Pd7PbAs2 in Fmmm
functional: PBEsol
density of states N(E) averaged over approximately E_F ± 0.4 eV: 0.453 states/eV per atom

CoNi3Cu2 in P4mm, (110) facet, 5.2 Å film
functional: GAM
net spin moment: 0.7 μ_B/atom

Ga4TeSe3 in Pmn21, Br substituting for Te, 1 in 4
functional: rVV10
remark: doubtful
theoretical largest E_g near the Fermi energy: 0.202 eV

GeBi2Sb2Te7 in P-3m1, neutral Sb-site vacancy, 36-atom cell, from the pure elements
functional: HSE06
remark: doubtful: it includes the strain energy of another functional's geometry
formation energy E_f: 1.7 eV

Ti2CF2 MXene, nanosheet, 1 layer
functional: r²SCAN+D3(BJ)
density of states N(E) averaged over approximately E_F ± 0.2 eV: 0.354 states/eV per atom

TaIr in Pmma, Mn substituting for Ir (site 1 of 2), 1 in 12
functional: r2SCAN
density of states N(E) averaged over approximately E_F ± 0.4 eV: 0.768 states/eV per atom

MgNi4O8 in R-3m
functional: HSE06
theoretical largest E_g near the Fermi energy: 1.655 eV
theoretical energy of the lowest unoccupied state relative to the highest occupied state: 1.655 eV
maximum local spin moment: 1.708 Bohr magnetons

HfZr3CN2 in C2
functional: LDA
density of states N(E) averaged over approximately E_F ± 0.4 eV: 0.514 states/eV per atom